Calculated properties

binary-encounter-Bethe (BEB) theory on G0W0 levels//ωB97X-D3(BJ) gives gaseous BCl(OMe) (name: chloro(methoxo)boron) (remark: not checked against measurements) a 70 eV total electron ionisation (EI) cross-section of 9.72 Å², a 100 eV total electron ionisation (EI) cross-section of 9.51 Å², a 200 eV total electron ionisation (EI) cross-section of 7.59 Å², a 500 eV total electron ionisation (EI) cross-section of 4.47 Å² and a 1000 eV total electron ionisation (EI) cross-section of 2.72 Å². RPBE//rev-vdW-DF2 gives the reaction SiHCl3* → SiHCl2* + Cl* on Si-terminated tetragonal MoSi2(112) precovered with 8.1 Cl per nm² (1.24 nm² cell) (remark: the layer has a lower arrangement that the search missed; the surface itself rearranges; the layer rearranges into a higher form than its reference, and a lower one may exist; may include a further rebuilding of the surface) a TS energy vs. gas-phase reactant of 4.01 eV. r2SCAN+rVV10 gives wurtzite GaN co-doped with Zn (4.17% of cation sites) and Sn (4.17% of cation sites) (zero stress, single Ga₄₄Zn₂Sn₂N₄₈ SQS, homogeneous polarization switching via the nonpolar h-BN-like phase) a mean displacement of the anion sublattice relative to the cation sublattice of 1.280 Å and an average effective charge carried by an anion during switching of -2.97 e. HSE06 predicts that Pb_In in ordered In₀.₇₅Al₀.₂₅As (#215) (ordered alloy, chemical potentials referenced to the elemental phases) (remark: not checked against measurements) has a formation energy for EF in the middle of the band gap of 1.02 eV, a defect charge state q (EF at midgap) of 1 e and a formation energy in the +1 charge state with the Fermi level at the valence band maximum of 0.51 eV. ωB97M-V//ωB97X-D3(BJ) predicts that the gas-phase ligand exchange Pt(MeCp)(CH3)3 + AlI3 → Pt(MeCp)(CH3)2I + Al(CH3)I2 (remark: not checked against measurements) has a Gibbs free energy change for the reaction at 100 °C and 1 bar of 4.2 kJ/mol, a Gibbs free energy change for the reaction at 200 °C and 1 bar of 1.9 kJ/mol, a Gibbs free energy change for the reaction at 300 °C and 1 bar of -0.6 kJ/mol and a Gibbs free energy change for the reaction at 400 °C and 1 bar of -3.2 kJ/mol. r2SCAN predicts that Hf hopping between interstitial positions in wurtzite beryllium monoxide (path: the lowest for long-range travel within one plane, charge +2) (remark: a rival form or path lies close; a doubtful electronic state; it may have changed its form; not checked against measurements) has a diffusion barrier at -2% equibiaxial strain in the (001) plane of 2.407 eV. PBEsol predicts that zirconium(IV) oxide (#14) (tensile loading ∥ [001], lateral and shear stresses relaxed, baddeleyite structure, a < b < c, monoclinic angle β = 99°) (remark: the same calculation in r2SCAN missed its lab check; the functionals may not fail in the same way) has an ideal strength in tension (first peak of the true stress vs. strain curve) of 18.2 GPa. PBEsol gives the Co_3 cluster on α-cristobalite SiO₂(101) (4.9 NH₂/nm²) (lowest-energy structure found, unreacted with the surface) (remark: the same calculation in r2SCAN+rVV10 missed its lab check; may include a change of the surface itself; rests on an intact structure that is metastable against reacting with the surface; the surface is metastable, as it has a lower form) an adatom detachment energy (one atom, final state an isolated adatom) of 1.19 eV. optB88-vdW//rev-vdW-DF2 predicts that SiH₂I₂* scission to SiHI₂* + H* on Si-terminated IrSi (011) (axis convention b < a < c) precovered by 19.1 Ir nm⁻² (slab cell with a surface area of 1.57 nm²) (remark: the same calculation in rev-vdW-DF2 missed its lab check on clean surfaces' barriers; the surface itself rearranges; an adsorbed state may be short-lived; the saddle has no imaginary mode on a rigid slab) has a reverse activation barrier from the separately adsorbed products of 2.13 eV. LAK on r2SCAN geometries predicts that CdTe (F-43m) with Sb replacing 3.12% of the Te atoms (4.5×10²⁰ cm⁻³) (neutral dopant repeated periodically, cell clamped at the dopant-free r2SCAN+rVV10 lattice, SO coupling ignored) (remark: not checked against measurements) has a hole Fermi energy Ev − EF of the undoped host at equal hole density in the rigid-band approximation of 0.126 eV and a rigid-band density of states at the Fermi level of the undoped host at the same hole concentration of 5.5e+21 per eV per cm³. PBEsol ΔSCF on r2SCAN+rVV10 geometries predicts that a C atom (bonded to 2 H, O and C) of intact adsorbed EtOH on bare α-Al₂O₃ (11̄02) substrate (θ = 0.82 nm⁻²) (remark: not checked against measurements) has a C 1s XPS binding-energy shift from gaseous ethanol C bonded to 2 H, O and C of -0.04 eV. HSE06 predicts that Er on Ga's site in Ga3AlP4 (P-43m) (an ordered alloy) has a shortest Er–P bond length, q = 0 of 2.64 Å and an erbium displacement from the lattice site in the 0 charge state of 0.03 Å. HSE06 on r2SCAN+rVV10 geometries gives monoclinic (P21/c) Hf0.5Zr0.5O2 (clamped to the polar phase's (011) plane at +3% biaxial strain, in its own lowest orientation, one quasi-random Hf16Zr16O64 cell) (remark: not checked against measurements) a highest occupied level relative to that of the polar Pca2_1 film, aligned at the anions of -0.07 eV and a CBM relative to the polar Pca21 film's CBM, anion-aligned of -0.20 eV. rev-vdW-DF2 on r2SCAN+rVV10 geometries predicts that the reaction Si-H + HCl → Si-Cl + H2 of one molecule with one Si-H bond in SiN:H (Si-rich, amorphous, H content 13 at.%, model Si₅₂N₅₆H₁₆) (minimum over the sampled bonds of this type) (remark: the same calculation in r2SCAN+rVV10 missed its lab check on reaction energies; the glass is a bond-switching model) has an overall reaction energy from the separated molecule and glass to the reacted glass and gaseous by-product (negative if exothermic) of -1.27 eV. r2SCAN+rVV10 gives vacancy-compensated Gd-doped Pca2₁ HfO₂, Gd on 6.25% of cation sites and vacancies on 1.56% of O sites (biaxially strained (+2%) (001) film, single Hf₃₀Gd₂O₆₃ SQS, coherent polarization reversal by exchange of the polar and nonpolar spacer layers) (remark: 4f levels left out) a saddle-point volume per cation site of 34.83 Å³ and a calculated band gap (at the transition state) of 3.83 eV. harmonic transition-state theory on optB88-vdW//rev-vdW-DF2 gives the reaction SiH3N(CH3)2* → N(CH3)2* + SiH3* on Si-terminated Mo3Si(110) precovered with 3.7 N(CH3)2 per nm² (slab cell with a surface area of 1.35 nm²) (remark: the same calculation in rev-vdW-DF2 missed its lab check on clean surfaces' barriers; the layer rearranges into a higher form than its reference, and a lower one may exist; the search may have missed a lower arrangement of the layer; any barrier to entering the layer is left out; may be too fast, as any rise to the separated fragments isn't counted) a log10 of the reactive uptake coefficient at 300 °C, excluding site blocking by the layer of -7.9. RPBE//rev-vdW-DF2 gives the surface reaction SiH₃Cl(ads) → SiH₂Cl(ads) + H(ads) on ScSi(010) with mixed Sc/Si termination (c < a < b) (remark: a lower path, on which other bonds change too, may exist; it probably has a faster way to split; only an estimate, as no saddle converged) an Ea from the adsorbed reactant of 0.49 eV and a TS energy vs. gas-phase reactant of -0.14 eV. r2SCAN molecular dynamics predicts that the recoil ejection of Mg from the surface of (100) surface of MgO, initially bare, where 11.4 O per nm² are each replaced by 2 F (T = 0 K, cell area A = 1.41 nm², E_recoil = 15.9 eV, outward and ⊥ surface, Mg bound to 5 substrate F atoms, height −0.45 Å relative to the topmost atom, single trajectory) has a height gained by the magnesium atom after 4.84 fs of 0.54 Å, a height gained by the magnesium atom after 9.85 fs of 1.08 Å, a height gained by the magnesium atom after 14.33 fs of 1.52 Å, a height gained by the magnesium atom after 20.39 fs of 2.06 Å, a height gained by the magnesium atom after 27.55 fs of 2.59 Å and a height gained by the magnesium atom after 34.56 fs of 3.03 Å. PBEsol ΔSCF on r2SCAN+rVV10 geometries gives a surface Ru atom (bonded to 3 H and 9 Ru, and to Si of the adsorbate; 0.3 Å above the adsorbate-free surface's top heavy atom; one of 2 alike) beside reacted SiH2(NEt2)2 (turned into C8H23N2Si (with H from the slab, on Ru)) on Ru(0001), with a full layer of H in fcc hollows (coverage 0.63 per nm²) (remark: its lab check passed, but had no case like this; other products may be lower) an EB(Ru 3d5/2) (EF = 0, calibrated to one experimental line) of 279.93 eV and a ΔBE(Ru 3d5/2) vs. the substrate peak of -0.06 eV. PBEsol (partly with r2SCAN force constants) + T-matrix gives P_N in aluminium nitride (charge state q = 0) (remark: not checked against measurements) a ν_res, lowest resonant scattering frequency of phonons, sharp or broad, from phase shifts of 5.0 THz. r2SCAN predicts that P substituting for Al at the coincidence interface of Al-terminated θ-CuAl2(001) with N-terminated WC-type TaN(0001) (substituting on the most open Al site, one solute atom per 1.08 nm², matched at 3:15 surface cells, rotated by 15°, TaN strained by 0.1% and -3.7%) (remark: not checked against measurements; an idealized interface, with no sites tried inside the TaN) has an E_seg vs. substitutional solute in bulk CuAl₂ (E_seg < 0: segregation favored) of -0.15 eV. LAK on r2SCAN geometries predicts that a Ga atom (bonded to 4 O at 1.82 to 1.86 Å) (the higher in coupling of 2 such) in amorphous In-Ga-Zn oxide (In:Ga:Zn = 1:4:1) (defect-free, quenched sample 7) (remark: such values missed their lab check; a learned potential made the glass) has a ⁷¹Ga NMR quadrupolar coupling parameter C_Q of 9.4 MHz. DD-r2SCAN predicts that Cl on O's site next to N on O's site in Cu2O (Pn-3m) (in its lowest form at each charge) (remark: not checked against measurements) has a lowest principal value of the force dipole tensor at defect charge q = 0 (positive when it dilates the crystal) of 8.7 eV, a median of the three elastic dipole tensor eigenvalues for the defect with charge 0 (positive when the crystal tends to expand) of 9.8 eV and a largest principal value of the elastic dipole tensor in charge state 0 (positive for lattice expansion) of 10.6 eV. HSE06 gives an O atom (bonded to 2 Si at 1.63 to 1.64 Å with an angle of 149°; 1.6 Å from the defect's centre; 0.7 Å into the Si from the interface) at a Si dangling bond (backed by two Si and one O) (charge 0; spin moment 1 μB; 1.3 Å into the Si from the interface) in a stack of (001)Si/SiO₂ structure (remark: one small model of the interface) an O IAO charge (ground state) of -0.88 e. r2SCAN gives an O atom (bonded to 2 Ga and 1 Zn; 3.00 Å from the defect) at an O vacancy (charge +2; the missing O was bonded to 1 Ga and 2 Zn; nearest metals Zn at 2.1 Å, Zn at 2.1 Å, Ga at 2.5 Å, Zn at 2.9 Å and Zn at 3.3 Å) in amorphous Ga-Zn-O with Ga:Zn = 1:2 (remark: not checked against measurements; a learned potential made the glass; includes a lasting rearrangement of the glass; without the cell's charged background, about 0.2 eV higher per unit of positive charge; with the core hole its sign may differ) an initial-state O 1s binding energy relative to the average for oxygen in the defect-free film of 0.36 eV and an initial-state chemical shift of the O 1s XPS binding energy from the same atom's defect-free value of 0.14 eV. r2SCAN predicts that one impact of a neutral 25 eV Ar atom on initially bare Si(100), with buckled dimers (p(2×2)), after adding 8.5 F per nm² (incident along the normal, on a line that passes 0.78 Å from F 1.4 Å above the top and 0.24 Å from Si 0.1 Å below the top, slab at 0 K) (remark: not checked against measurements; one trajectory, not a mean) has a total-energy difference, final state (relaxed slab, departed species at rest) minus initial state (undisturbed slab, free projectile) of 6.56 eV. transition-state theory on HSE06-D3(BJ)//r2SCAN+rVV10 predicts that the reaction O-Sn(OMe)3* + H2O → O-Sn(OH)(OMe)2* + MeOH (co-reactant's ligand exchange; following O-H* + Sn(OMe)4 → O-Sn(OMe)3* + MeOH; the grafted Sn is bonded to one O and one OH of the surface) on hydroxylated rutile SnO2(110), with 4.7 terminal OH and 4.7 bridging OH per nm² (A_cell = 1.29 nm²) (remark: r2SCAN+rVV10 missed its lab check on barriers; a barrierless path may exist; a lower path may exist; sensitive to the slab's thickness; the products lie above the transition state; the starting surface has a lower form) has a log10 of the gas-surface reaction rate per available site (s⁻¹) at a reactant partial pressure of 1 Torr and 200 °C of 4.9, a log10 of the gas-surface reaction rate per available site (s⁻¹) at a reactant partial pressure of 1 Torr and 300 °C of 4.3, a log10 of the gas-surface reaction rate per available site (s⁻¹) at a reactant partial pressure of 1 Torr and 400 °C of 4.0, a log10(k/s⁻¹) from the adsorbed state at 100 °C of 7.8, a log10(k/s⁻¹) from the adsorbed state at 200 °C of 8.9 and a log10(k/s⁻¹) from the adsorbed state at 300 °C of 9.7. HSE06 predicts that a nearest-neighbor Ti_Si–O_C pair in 4H-carborundum (4H polytype, charge -1, spin 1/2, on the hexagonal site of C and the quasi-cubic site of Si, about Cs symmetry, nucleus: Ti with 1 O at 2.04 Å, 3 C at 2.07 to 2.30 Å and 1 Si at 2.61 Å, part of the defect and with the most spin) (remark: transition-metal guests' couplings missed their lab check; the orbital term is left out, and may be large) has a ⁴⁷Ti anisotropic hyperfine coupling b (A∥ = a + 2b) of 12.5 MHz. rev-vdW-DF2//r2SCAN+rVV10 gives the etch step *AlBr2 + *Br → AlBr3(g) (the Al is an adatom, and takes Br from the terrace) on RuAl(110) with 1.0 Br per nm² on its terrace (1.00 nm² cell) (remark: not checked against measurements; its electronic state is in doubt; r2SCAN+rVV10's magnetism here may be an artefact) a product desorption energy from the most stable adsorption geometry found of 2.82 eV. PBEsol on HSE06 geometries gives Pt_Ga in gallium monophosphide (charge -2, spin 1/2, about Cs symmetry, nucleus: P with 1 Pt at 2.32 Å and 3 Ga at 2.33 to 2.34 Å, 2.32 Å from the atom with the most spin) a site spin magnetisation (Voronoi-cell integration) of 0.180 electrons. r2SCAN on HSE06 geometries gives B on Ga's site next to Mn on Ga's site in wurtzite GaN (P63mc) (charge +1, spin 3/2, about C1 symmetry, nucleus: Ga with 4 N at 1.93 to 2.01 Å, 3.17 Å from the atom with the most spin) (remark: the isotropic part lacks core polarization; in a test radical the isotropic part was over 25% off the all-electron value) a gallium-69 contact hyperfine constant of 20.9 MHz and a dipolar hyperfine coupling T(⁶⁹Ga) (A∥ = A_iso + 2T) of 1.28 MHz. r2SCAN gives Ga-doped ZnTe (F-43m, 6.25% of Zn sites substituted, 1.1×10²¹ cm⁻³) (periodic impurities in the neutral charge state, lattice vectors from r2SCAN+rVV10 before doping) (remark: not checked against measurements) an average linear lattice expansion if the cell were free to relax of 0.416 %, a (Δa/a)/N_dopant of 3.74 Å³ and a calculated band gap change due to dopant-induced lattice strain alone of -0.064 eV.